{"compound": "corundum-type vanadium(III) oxide", "system": "under biaxial strain of -2.4% in the (10-10) plane", "method": "DFT-PBEsol", "remark": "doubtful", "E_strain [meV/atom]": 13.51, "average in-plane stress (tensile positive) [GPa]": -9.045}
{"compound": "indium", "space_group": "Cmcm", "method": "sX-LDA", "remark": "doubtful: it includes the strain energy of another functional's geometry", "energy per atom referenced to the I4/mmm structure [meV/atom]": 9.26}